Simulation summary

An O atom (bonded to 3 In at 2.00 to 2.09 Å) in amorphous In-Ga-Zn oxide (In:Ga:Zn = 4:1:1) (defect-free, quenched sample 6) was studied in LAK on r2SCAN geometries (remark: such values missed their lab check; a learned potential made the glass), where its nuclear quadrupole coupling constant C_Q of ¹⁷O equals 3.74 MHz.
the third transition state in the aqueous cleavage of the Si-O bond of Si(OH)F2-OSi(OH)3 (a cluster model of SiO2) by two HF (3 further explicit waters, etchant at 1 mol/L, its parts already together, associative path; at this point: Si-F forms and H transfer) was studied in ωB97M-V/SMD//B3LYP-D4, where its WBI(Si–O_leaving) equals 0.64, its IAO charge on the central Si atom equals 2.01 e, its IAO charge q(O) of the leaving atom equals -1.03 e and its Wiberg bond index of the forming Si–F bond equals 0.11.
The scandium-aluminum pair (ScMg–AlMg) in magnesia (charge +1, spin 1/2, about C2v symmetry, nucleus: Mg with 6 O at 2.08 to 2.35 Å, 2.99 Å from the atom with the most spin, mean of 2 alike) was studied in HSE06, where its C_Q(²⁵Mg) equals 5.77 MHz, its asymmetry of the EFG tensor equals 0.35, its site spin magnetisation (Voronoi-cell integration) equals 0.024 electrons, its atomic s spin population ρ_s (PAW sphere) equals 0.002 electrons, its PAW-sphere p spin population of the atom equals 0.002 electrons and its d-projected spin magnetization within the atom's PAW sphere equals 0.002 electrons.
An In atom (bonded to 6 O; 3.82 Å from the defect) at interstitial H (charge -1; as a hydroxyl; nearest metals Ga at 2.2 Å, Zn at 2.3 Å, In at 2.4 Å, In at 3.0 Å and In at 3.0 Å) in a-InGaZnO (In:Ga:Zn = 2:1:1) was studied in HSE06 on r2SCAN geometries (remark: such values missed their lab check, which had only other elements; a learned potential made the glass; it may ionize in a larger cell; metals trap two of the electrons, and in HSE06 such forms are almost never as stable as charge +1), where its nuclear quadrupole interaction constant C_Q(¹¹⁵In) equals -141 MHz.